Calculated properties

crystal & symmetry & theory & remark & m$_{h}$* (harmonic average over directions) [m_0] \\
\hline
rhombohedral Cl12 Cs4 Ge1 Hf1 & R$\bar{3}$m & DFT (PBEsol) & doubtful & 2.388 \\